crystal & symmetry & system & method & electronic DOS in a window of about ±0.2 eV centered on the Fermi energy [states/eV per atom] \\
\hline
Ga3InN2As2 & Cm & pressurized to 3 GPa & vdW-DF-cx & 0.076 \\